transition-state theory on r2SCAN+rVV10 run on pristine Ru(0001), reaction [C4H10O3P]* + MoCl5 → Cl* + [C4H10O3P]MoCl4* at a full inhibitor layer of butylphosphonic acid (bound by BuPO3H2 → PC4H10O3* + ½ H2; 5.7 per nm²), less one molecule per cell,, 1.57 nm² periodic slab, gas held at 10 Pa (remark: not checked against measurements; each molecule is taken to wait as the bound ion; from a constrained structure, not a true saddle; includes a rearrangement of the surface; other bonds change too; the adsorbed precursor is ionized, so this holds only at about one per cell; the reference layer relaxed to a lower form; the top may be a constrained point on the way into the layer; with estimated vibrations) finished: log10 of the net rate per site in s⁻¹ at 250 °C, ignoring competing reactions = 1.9, log10 of the net rate per site in s⁻¹ at 400 °C, ignoring competing reactions = 3.8, log10 of the net rate per site in s⁻¹ at 550 °C, ignoring competing reactions = 3.9
DFT (LDA) run on wurtzite AlN in which Zn replaces 2.08% of the cations and O replaces 2.08% of the anions, zero pressure, single Al47ZnN47O SQS realization, uniform (no nucleation or domain walls) switching through the layered hexagonal structure finished: Ps = ΔP/2 along the c axis = 135.2 μC/cm2
r2SCAN+rVV10 run on clean In2O3(111) surface of the bixbyite phase, reaction In* + 3 HCl(g) + 2 CH3CN(g) → In vacancy holding 3 H + InCl3(CH3CN)2(g) at a top In atom (originally bonded to 5 O), 1.78 nm^2 surface supercell (remark: not checked against measurements) finished: total reaction energy per atom removed = -2.79 eV
r2SCAN+rVV10 run on a 6-atom Cu cluster on Pt(111), lowest flat-lying form (remark: the program warned about an electronic state) finished: r_min(Cu-Cu) within the cluster = 2.50 Å, closest contact with a surface Pt atom = 2.47 Å, cluster net charge from Bader analysis = 1.35 e, cluster-projected net spin moment, Hirshfeld scheme = 0.0 Bohr magnetons, adhesion energy relative to the free cluster frozen in its supported geometry (positive = bound) = 12.49 eV
one-shot HSE06 on r2SCAN+rVV10 orbitals and geometries run on free-standing (100) slab of tetragonal (P42/nmc) HfO2 with 8 cation layers, indices w.r.t. 3.6×3.6×5.2 Å cell, O swapped for 2 Cl on both sides, 1× per side per 37 Å² (remark: this method missed its lab check; it may have no barrier to the lower form; only metastable; the k-mesh can miss a band edge) finished: ionization energy (IE) from the bulk VBM to the mean vacuum level of the two faces = 9.88 eV
rev-vdW-DF2 run on solid Mo(iPr-guan)(C3H7N)Cl3 (C3H7N has SMILES CC(C)[N-2]), molecular crystal, P-1, Z = 2 per primitive cell, hypothetical packing taken from the W analogue, ordered model of a disordered structure (remark: this method missed its lab check on differences between like compounds; this functional's sublimation energies depend on the pseudopotentials) finished: static energy of sublimation ΔE_sub, phonons and molecular vibrations excluded = 144.5 kJ/mol, sublimation enthalpy at 298 K from the static energy with a −2RT correction = 139.6 kJ/mol, rigid-molecule static sublimation energy (in-crystal molecular geometry) = 154.4 kJ/mol, conformational energy change from the in-crystal to the relaxed gas-phase geometry = -9.9 kJ/mol
DFT-r2SCAN run on diamond-cubic Ge (No. 227), boron at a substitutional site (BGe), at the measured lattice, charge -1, Td symmetry, local vibrational mode: the only one, 3-fold degenerate finished: vibrational frequency in the harmonic approximation = 533 cm⁻¹, ω_harm (64-site cell, 1 k-point) = 548 cm⁻¹, ω_harm (defect B: ¹¹B → ¹⁰B) = 557 cm⁻¹
r2SCAN+rVV10 run on wurtzite AlN with Sc replacing Al at the 180° domain wall on (21-30), IDB* with kinks every 2½ cells, wall stepping by motion of these kinks, +2% biaxial strain perpendicular to the polar axis, charge state 0, one defect per 82 Å² of wall area (remark: not checked against measurements) finished: migration barrier for the domain-wall step through the defect, easier direction = 0.661 eV, Ea for the wall step through the defect, harder direction = 0.669 eV, overall migration barrier of the domain wall past the defect in the easier direction = 0.962 eV, overall energy barrier for the domain wall to pass the defect, harder direction = 1.024 eV, domain-wall motion barrier without the defect, for the same wall area = 0.835 eV
ωB97X-D3(BJ) run on the gas-phase reaction Si(OCH3)3(CH2CH2CH3) + SiH(OSiH3)3 → SiH(OCH3)2(CH2CH2CH3) + Si(OCH3)(OSiH3)3, second reactant: a molecular model of a hydride; surface modeled: silica finished: activation entropy at 298 K and 1 bar relative to the separated reactants on the singlet surface = -227.3 J/(mol K), ZPE correction to the singlet barrier height measured from the isolated reactants = 7.6 kJ/mol
r2SCAN (VASP) run on Si (No. 227), As solute atom at an Si lattice site, coherent TB on (111),, q = 0, including its carrier, as in heavily doped material (remark: not checked against measurements) finished: ΔE_seg (site adjacent to the fault plane, nearest position, negative = segregation favored) = -0.017 eV, segregation energy at the lowest-energy site near the fault (negative = bound) = -0.026 eV
r2SCAN + SOC + Boltzmann transport with a constant mean free path run on Re2C (No. 194), r2SCAN lattice parameters and atomic positions (remark: the same calculation in r2SCAN missed its lab check; so anisotropic that a polycrystal's value can lie far from the mean) finished: ordinary RH at 295 K (H ∥ a, low-field limit, negative if electron-like) = 0.629 ×10⁻¹⁰ m³/C, low-field ordinary Hall coeff. (295 K, B ∥ c, n-type negative) = -2.41 ×10⁻¹⁰ m³/C, ordinary RH at 295 K (low-field limit, directional average, negative if electron-like) = -0.384 ×10⁻¹⁰ m³/C
RPBE run on single Ti vacancy on TiSi2(111) (C54 phase, Si termination), ideal cut, with a the shortest axis and c the longest (remark: not checked against measurements; another, rearranged cut of this plane is lower) finished: E_f^eff at 300 °C (relative to stoichiometric bulk) = 0.95 eV
PW6B95-D3(BJ)//ωB97X-D3(BJ) run on homogeneous gas-phase protolytic reaction between WCl6 and N2H4 producing W(NH2NH)Cl5 and HCl (remark: the same calculation in ωB97M-V missed its lab check on transition metals' reaction enthalpies) finished: molar reaction enthalpy ΔrH at T = 298 K = -50.5 kJ/mol
LC-ωPBE-D3(BJ)/SMD//B3LYP-D4 run on the aqueous cleavage of the Si-N bond of Si(NH2)2(OH)-NHSiH3 (a cluster model of silicon nitride) by HF with HCl, 3 further explicit waters, etchant at 1 mol/L, its parts already together, associative path (remark: this method missed its lab check; the vibrations don't confirm a saddle) finished: Gibbs free energy of TS2 (Si–O bond formation) relative to the separated reactants at 25 °C = -82.1 kJ/mol
DFT-r2SCAN run on amorphous indium-gallium oxide (1:2 In:Ga), In atom (neighbours O at 2.01, 2.09, 2.20, 2.23 and 2.26 Å; nearest metal Ga at 3.04 Å), non-defective cell, melt-quench realization 2 (remark: not checked against measurements; a learned potential made the glass) finished: initial-state In 1s core-level shift (CLS) from the mean In binding energy in the defect-free film = 0.37 eV
DFT-HSE06 run on InGaZnO4 (No. 10), gallium-site iron (FeGa), Ga and Zn ordered in rows, charge 0, spin 5/2, about Cs symmetry, nucleus: Zn with 4 O at 1.97 to 2.00 Å, 3.32 Å from the atom with the most spin, mean of 2 alike finished: quadrupole coupling constant of ⁶⁷Zn = -5.01 MHz, EFG asymmetry (Vxx − Vyy)/Vzz = 0.45, integrated spin magnetization in the atom's Voronoi volume = 0.007 electrons, s contribution to the site's PAW-sphere spin magnetisation = 0.001 electrons, p-orbital spin population in the atom's PAW sphere = 0.002 electrons, d-projected spin magnetization within the atom's PAW sphere = 0.004 electrons
TASK on r2SCAN+rVV10 geometries run on zero-bias MIM junction of FE Hf0.5Zr0.5O2(001) (Pca2_1) with Hf(0001) on both sides, 8 cation monolayers, chemically ordered, hcp Hf epitaxially strained to the ferroelectric, atomically sharp interfaces, monodomain, P referenced to the Fm-3m fluorite phase (remark: the same calculation in r2SCAN+rVV10 missed its lab check; the electrode is strained by up to 5.1%; includes any change in the interface's bonding) finished: electron barrier with polarization pointing away from the electrode minus that with it pointing toward the electrode = -0.39 eV
DFT-HSE06 run on 4H-SiC, silicon-site nickel (NiSi), most stable geometry for each charge state (remark: not checked against measurements) finished: trap level Et − Ev (2-/-) = 2.30 eV, pressure coefficient of the (-1/-2) charge transition level with respect to the valence band edge = 11 meV/GPa, pressure coefficient of the energy separation from the (-1/-2) level up to the CBM = -9 meV/GPa
rev-vdW-DF2 on r2SCAN+rVV10 geometries run on one Pd atom on defect-free freestanding single-layer 1H-MoSe2 (remark: not checked against measurements) finished: barrier to cross the sheet from its landing position = 3.31 eV
ωB97M-V//ωB97X-D3(BJ) run on loss of CO from gas-phase Mo(CO)2(N2)⁺ to form Mo(CO)(N2)⁺ (remark: not checked against measurements; unsure, as CCSD(T) disagrees; a ground state's spin is unsure) finished: dissociation energy at 0 K = 1.02 eV
rev-vdW-DF2 on r2SCAN+rVV10 geometries run on SiO2 in the amorphous state, reaction Si-O + H2O → Si-OH + H-O of one molecule with one Si-O bond, one site picked for a low-lying product, d(Si–O) = 1.65 Å, ∠Si–O–Si = 157°, attacked Si bound to 4 O, leaving O to 2 Si (remark: the same calculation in r2SCAN+rVV10 missed its lab check on reaction energies; a learned potential made the glass) finished: ΔEr with respect to the isolated gas molecule and the empty glass host (exothermic if < 0) = -0.68 eV
DFT-PBEsol run on F_i in a supercell of m-HfO2(010) between TiN(001) electrode slabs with an added 7.5 O per nm², at interface 1, 0.6 Å away from the last atomic plane of the electrode, 9.4×10¹³ cm⁻² (remark: one site in one model) finished: electron transfer to the electrode from the defect (QTAIM/Bader), number of electrons = -0.87, Q_Bader(F) = -0.77 e
DFT-r2SCAN run on H interstitial in amorphous In-Ga-Zn-O (In:Ga:Zn = 1:3:2), charge -1, hydroxyl configuration, O coordinated to Zn at 1.99 Å and Ga at 2.10 Å, second-nearest O to H at 1.85 Å (remark: a learned potential made the glass; this method's wavenumbers just missed their lab check) finished: O-H stretching frequency in the harmonic approximation = 3396 cm⁻¹, O–H bond length = 0.981 Å, Bader net charge on hydrogen = 0.58 e
ωB97X-D3(BJ) run on gaseous TaF5⁺, doublet, cation of: tantalum pentafluoride finished: E_ZPE = 0.277 eV, harmonic wavenumber of the lowest-frequency vibration = 67 cm⁻¹, highest vibrational frequency in the harmonic approximation = 805 cm⁻¹